Calculated properties

monoclinic Ge3 Hf1 O8 (C2/m)
functional: GGA-PBEsol
theoretical widest gap near the Fermi level: 1.939 eV
theoretical gap between filled and empty levels: 1.939 eV